Calculated properties

compound	case	method	remark	result
bare TiN(100)	reaction [C5H4N]* + RuCp2 → C5H5* + [C5H4N]Ru(C5H5)* (RuCp2 = bis(cyclopentadienyl)ruthenium) at a full inhibitor layer of pyridine (bound by pyridine → C5H4N* + ½ H2; 4.5 per nm²), 1.78 nm² cell, gas at 10 Pa	transition-state theory on r²SCAN+rVV10	not checked against measurements; from a constrained structure, not a true saddle; with estimated vibrations	log10 of the prefactor of the reaction from the adsorbed state in s⁻¹ (250 °C) 12.8; log10 of the rate constant of the reaction from the adsorbed state in s⁻¹ (250 °C) -46.1
clean (0001) surface of ruthenium	reaction [C5H6O2]H* + HfCp(OMe)3 → [C5H6O2]Hf(C5H5)(OMe)2* + MeOH (HfCp(OMe)3 = (cyclopentadienyl)trimethoxohafnium) at a full inhibitor layer of acetylacetone (enol) (bound by Hacac → C5H7O2* + ½ H2; 2.5 per nm²), 1.57 nm² cell, gas at 10 Pa	transition-state theory on r²SCAN+rVV10	not checked against measurements; with estimated vibrations	log10 of the prefactor of the reaction from the adsorbed state in s⁻¹ (250 °C) 8.4; log10 of the rate constant of the reaction from the adsorbed state in s⁻¹ (250 °C) 0.4
bare W(110)	reaction [C5H4N]* + Mo(PhEt)2 → [C5H4N]Mo(PhEt)* + PhEt (Mo(PhEt)2 = bis(ethylbenzene)molybdenum) at a full inhibitor layer of pyridine (bound by pyridine → C5H4N* + ½ H2; 4.7 per nm²), 1.48 nm² cell, gas at 10 Pa	transition-state theory on r²SCAN+rVV10	not checked against measurements; from a constrained structure, not a true saddle; with estimated vibrations	log10 of the prefactor of the reaction from the adsorbed state in s⁻¹ (250 °C) 11.6; log10 of the rate constant of the reaction from the adsorbed state in s⁻¹ (250 °C) -34.6
methylated amorphous SiO2 (a model of SiOCH), with 2.8 Si-CH3 and 1.4 OH per nm²	reaction PH3 → PH2* + H* (with the H going to the surface's O, opening one of the surface's Si-O bonds), 1.45 nm² cell, gas at 10 Pa	transition-state theory on r²SCAN+rVV10	this method missed its lab check on sticking probabilities; a lower path may exist; one patch of a glass that a learned potential made; the slab may have a lower form; with estimated vibrations	log10 of the prefactor of the reaction from the adsorbed state in s⁻¹ (250 °C) 11.3; log10 of the rate constant of the reaction from the adsorbed state in s⁻¹ (250 °C) -15.6
a-Si₃N₄ slab terminated by NH₂ (4.3 nm⁻²) and NH (4.3 nm⁻²)	reaction N-H* + HfCp2Cl2 → N-Hf(C5H5)2Cl* + HCl (HfCp2Cl2 = dichlorobis(cyclopentadienyl)hafnium) at a full inhibitor layer of acetic acid (bound by AcOH + NH2* → C2H3O2* + NH3; 4.3 per nm²), less one molecule per cell,, 1.16 nm² cell, gas at 10 Pa	transition-state theory on r²SCAN+rVV10	not checked against measurements; its edge-sharing tetrahedra may be unusually reactive; one patch of a glass that a learned potential made; the slab has a lower form; with estimated vibrations	log10 of the prefactor of the reaction from the adsorbed state in s⁻¹ (250 °C) 11.3; log10 of the rate constant of the reaction from the adsorbed state in s⁻¹ (250 °C) -17.2
amorphous Al2O3 with 7.2 OH per nm²	reaction aniline → NHPh* + H* (by N-H scission), 1.11 nm² cell, gas at 10 Pa	transition-state theory on r²SCAN+rVV10	this method missed its lab check on sticking probabilities; one patch of a glass that a learned potential made; other bonds change too; the slab has a lower form; with estimated vibrations	log10 of the prefactor of the reaction from the adsorbed state in s⁻¹ (250 °C) 12.6; log10 of the rate constant of the reaction from the adsorbed state in s⁻¹ (250 °C) 1.1
a-HfO₂ (6.7 OH/nm²)	reaction MoO2Cl2 → MoO2Cl* + Cl* at a full inhibitor layer of acetylacetone (enol) (bound by Hacac + OH* → C5H7O2* + H2O; 3.3 per nm²), less one molecule per cell,, 1.19 nm² cell, gas at 10 Pa	transition-state theory on r²SCAN+rVV10	not checked against measurements; from a constrained structure, not a true saddle; one patch of a glass that a learned potential made; the top may be a constrained point on the way into the layer; with estimated vibrations	log10 of the prefactor of the reaction from the adsorbed state in s⁻¹ (400 °C) 13.2; log10 of the rate constant of the reaction from the adsorbed state in s⁻¹ (400 °C) 2.9
amorphous MoO₃ with 4.1 × 10¹⁴ OH/cm² (model of Mo native oxide)	reaction Hf(NMe2)4 → Hf(NMe2)3* + NMe2* (Hf(NMe2)4 = tetrakis(dimethylamido)hafnium) at a full inhibitor layer of (dimethylamino)trimethylsilane (bound by SiMe3(NMe2) + H* → SiC3H9* + C2H7N; 2.7 per nm²), less one molecule per cell,, 1.46 nm² cell, gas at 10 Pa	transition-state theory on r²SCAN+rVV10	not checked against measurements; from a constrained structure, not a true saddle; one patch of a glass that a learned potential made; with estimated vibrations	log10 of the prefactor of the reaction from the adsorbed state in s⁻¹ (250 °C) 10.8; log10 of the rate constant of the reaction from the adsorbed state in s⁻¹ (250 °C) 0.7
clean (111) surface of copper	reaction Hf(NEtMe)4 → C12H31HfN4* + H* (by C-H scission; Hf(NEtMe)4 = tetrakis(ethylmethylamido)hafnium) at a full inhibitor layer of acetylacetone (enol) (bound by Hacac → C5H7O2* + ½ H2; 2.7 per nm²), 1.48 nm² cell, gas at 10 Pa	transition-state theory on r²SCAN+rVV10	not checked against measurements; the inhibitors move aside, over an unknown barrier; with estimated vibrations	log10 of the prefactor of the reaction from the adsorbed state in s⁻¹ (250 °C) 13.1; log10 of the rate constant of the reaction from the adsorbed state in s⁻¹ (250 °C) -3.7
clean (110) surface of molybdenum	reaction HfCl4 → HfCl3* + Cl* at a full inhibitor layer of ethanol (bound by EtOH → C2H5O* + ½ H2; 5.9 per nm²), less one molecule per cell,, 1.54 nm² cell, gas at 10 Pa	transition-state theory on r²SCAN+rVV10	not checked against measurements; from a constrained structure, not a true saddle; its electronic state is in doubt; the inhibitors move aside, over an unknown barrier; the reference layer relaxed to a lower form; the top may be a constrained point on the way into the layer; with estimated vibrations	log10 of the prefactor of the reaction from the adsorbed state in s⁻¹ (250 °C) 12.8; log10 of the rate constant of the reaction from the adsorbed state in s⁻¹ (250 °C) 7.7
a-TiO₂ (4.1 OH/nm²)	reaction O-H* + MoO2(acac)2 → O-MoO(OH)(acac)2* (MoO2(acac)2 = bis(acetylacetonato)dioxomolybdenum), 1.46 nm² cell, gas at 10 Pa	transition-state theory on r²SCAN+rVV10	this method missed its lab check on sticking probabilities; a higher saddle may lie on the way; a lower path may exist; a lower, reacted state exists; one patch of a glass that a learned potential made; with estimated vibrations	log10 of the prefactor of the reaction from the adsorbed state in s⁻¹ (250 °C) 12.1; log10 of the rate constant of the reaction from the adsorbed state in s⁻¹ (250 °C) 1.5